DFT (r2SCAN) run on LiCaP3O9 (P-1), neutral O vacancy, site 2i at 0.48 0.24 0.58, O-rich finished: defect formation energy (no ionic relaxation) = 5.50 eV, total magnetic moment change ΔM = 0.0 Bohr magnetons
DFT (r2SCAN) run on Sc3AgAu2 (P4/mmm), neutral scandium vacancy (V_Sc), 1a position, fractional coordinates 0, 0, 0, scandium-rich environment finished: defect formation energy (no ionic relaxation) = 2.36 eV, total magnetic moment change ΔM = 0.0 Bohr magnetons
DFT (r2SCAN) run on ZrOsP (P-62m), neutral osmium vacancy (V_Os), osmium-rich environment finished: defect formation energy (no ionic relaxation) = 1.07 eV, total magnetic moment change ΔM = 0.0 Bohr magnetons
DFT (r2SCAN) run on CrSi2-type tantalum digermanide, neutral tantalum vacancy (V_Ta), tantalum-rich environment finished: defect formation energy (no ionic relaxation) = 2.61 eV, total magnetic moment change ΔM = 0.0 Bohr magnetons
r2SCAN+rVV10 run on Sr2Sb (I4/mmm), neutral strontium vacancy (V_Sr), Wyckoff position 4c at (0, 0.5, 0), Sr-rich limit finished: defect formation energy (no ionic relaxation) = 1.23 eV
DFT (r2SCAN) run on rock-salt ZrC (Fm-3m), neutral C vacancy, C-rich finished: defect formation energy (no ionic relaxation) = 1.88 eV, total magnetic moment change ΔM = 0.0 Bohr magnetons
DFT (r2SCAN) run on beta-molybdenum diboride, neutral molybdenum vacancy (V_Mo), molybdenum-rich environment finished: defect formation energy (no ionic relaxation) = 3.23 eV, total magnetic moment change ΔM = 0.0 Bohr magnetons
DFT (r2SCAN) run on Ti6CN2 (P42/mnm), neutral titanium vacancy (V_Ti), Wyckoff 8j, x = 0.3, y = 0.3, z = 0.33, titanium-rich growth finished: defect formation energy (no ionic relaxation) = 4.65 eV, total magnetic moment change ΔM = 0.0 Bohr magnetons
DFT (r2SCAN) run on β-niobium hemicarbide (P-31m), neutral carbon vacancy (V_C), 1a position, fractional coordinates 0, 0, 0, carbon-rich environment finished: defect formation energy (no ionic relaxation) = 2.80 eV, total magnetic moment change ΔM = 0.0 Bohr magnetons
DFT (r2SCAN) run on Ba3Al2Si2 (Immm), neutral aluminum vacancy (V_Al), aluminum-rich environment finished: defect formation energy (no ionic relaxation) = 2.02 eV
r2SCAN+rVV10 run on mercury(II) telluride (F-43m), neutral tellurium vacancy (V_Te), tellurium-rich environment (remark: ends as Hg on Te's site beside a vacancy of Hg) finished: defect formation energy (no ionic relaxation) = 2.88 eV
DFT (r2SCAN) run on CaPdBN (P4/nmm), neutral calcium vacancy (V_Ca), calcium-rich environment finished: defect formation energy (no ionic relaxation) = 4.56 eV, total magnetic moment change ΔM = 0.0 Bohr magnetons